Simulation summary

| Crystal | Symmetry | Case | Theory | Remark | Result |
|---|---|---|---|---|---|
| Mg2InGa3O8 | R-3m | - | PET-OMAD-S (machine-learned potential) | - | volume 11.1 Å³/atom |
| cubic ZrAgZn₂ | F-43m, no. 216 | - | LDA+SOC | - | density of states within about 0.2 eV of the Fermi level 0.384 states/eV per atom; mean Fermi velocity 6.118 10⁵ m/s |
| Mg4SnSe2Te3 | R3m | -1% biaxial strain in the (0001) plane | r2SCAN | - | calculated band gap 0.30 eV |
| monoclinic Cd₄Hg₂S₃Te₃ | Cm, no. 8 | - | PET-OMAD-S (machine-learned potential) | - | bulk modulus 47 GPa |
| HgMgSe2 | Pmc21 | +2.4% biaxial strain in the (001) plane | PBEsol | without LO-TO splitting | top optical phonon 263 cm-1 |
| hexagonal ScRh₃B₂ | P6/mmm, no. 191 | - | PBEsol+DMFT | - | largest lasting moment of a d shell in the paramagnet 0.015 μB; largest instantaneous moment of a d shell 1.237 μB; mass enhancement of the quasiparticles 1.062 |
| 1T-HfS2 | P-3m1 | +1.5% uniaxial strain along [11-20] | r2SCAN+D3(BJ) | - | volume 22.4 Å³/atom |
| rhombohedral Ca₃Lu₄O₉ | R32, no. 155 | - | PBEsol | - | bulk modulus 132 GPa |